Calculated properties

Q: What does DFT-r2SCAN give for interstitial H in a non-crystalline In-Ga-Zn mixed oxide (In:Ga:Zn = 5:1:3 by moles of metal) (168-atom sample no. 6, Fermi level at the conduction band minimum, against ½H2) (remark: a learned potential made the glass; the activation energy is too high, to judge by measurements)?
A: The lowest formation energy plus long-range migration barrier (charge +1) is -0.20 eV.

Task: estimate the optB88-vdW//rev-vdW-DF2 result for the reaction Ru(CO)5(g) + 3/2 AlH(CH3)2(g) → RuAl(s) + 1/2 Al(CH3)3(g) + 5 CO(g) + 3/2 CH4(g) (remark: this method missed its lab check, putting depositions too far uphill).
Answer: electronic reaction energy 0.52 eV, reaction free energy with each gas at 1 bar (200 °C) -2.21 eV, reaction free energy with each gas at 1 bar (300 °C) -2.76 eV and reaction free energy with each gas at 1 bar (400 °C) -3.30 eV